Calculated properties

Compound & Symmetry & Case & Method & Remark & Result \\
\hline
SrAgO2 & #65 & - & r2SCAN meta-GGA & - & electronic DOS in a window of about ±0.2 eV centered on the Fermi energy 0.181 states/eV per atom \\
Ru2Ni & #164 & +1.6% biaxial strain in the (0001) plane & DFT (PBEsol) & - & electronic DOS in a window of about ±0.2 eV centered on the Fermi energy 1.425 states/eV per atom; ⟨vF⟩ 3.557 10⁵ m/s; free-carrier plasma energy averaged over all directions 7.247 eV; in-plane Drude plasma frequency 7.864 eV; bare c-axis plasma frequency ωp,c 5.818 eV; direction-averaged resistivity scaling figure of merit (ρ0λ) 4.433 10⁻¹⁶ Ω m² \\
In3Al2NAs4 & Imm2 & - & HSE06 hybrid DFT & - & electronic DOS in a window of about ±0.2 eV centered on the Fermi energy 0.009 states/eV per atom \\
HfPtPdZn & I-4m2 & - & r2SCAN-L & - & electronic DOS in a window of about ±0.2 eV centered on the Fermi energy 0.333 states/eV per atom; ⟨vF⟩ 2.845 10⁵ m/s \\
ordered InAs0.25P0.75 & #221 & - & HSE06 hybrid DFT & doubtful: the k-mesh, or the interpolation on it, may be too coarse & electronic DOS in a window of about ±0.2 eV centered on the Fermi energy 0.349 states/eV per atom \\
Ta7Ir & #139 & - & WC & - & electronic DOS in a window of about ±0.2 eV centered on the Fermi energy 0.692 states/eV per atom \\
CaScZn4 & #216 & - & AM05 & - & electronic DOS in a window of about ±0.2 eV centered on the Fermi energy 0.494 states/eV per atom \\
LaScCuSi2 & #119 & - & r2SCAN-L & - & electronic DOS in a window of about ±0.2 eV centered on the Fermi energy 0.530 states/eV per atom \\
Ta5Zn & #189 & - & DFT (PBEsol) & - & electronic DOS in a window of about ±0.2 eV centered on the Fermi energy 1.325 states/eV per atom; free-carrier plasma energy averaged over all directions 4.057 eV; in-plane Drude plasma frequency 4.170 eV; bare c-axis plasma frequency ωp,c 3.821 eV; direction-averaged resistivity scaling figure of merit (ρ0λ) 8.452 10⁻¹⁶ Ω m²; ρλ perpendicular to the c-axis 8.433 10⁻¹⁶ Ω m² \\
Sc2Se & P63/mmc & - & WC & - & electronic DOS in a window of about ±0.2 eV centered on the Fermi energy 1.787 states/eV per atom \\
MgLu3O & #221 & - & LAK & - & electronic DOS in a window of about ±0.2 eV centered on the Fermi energy 0.513 states/eV per atom \\
ordered Ba0.5Ca0.5Au & #123 & - & MS-B86bl & - & electronic DOS in a window of about ±0.2 eV centered on the Fermi energy 0.717 states/eV per atom \\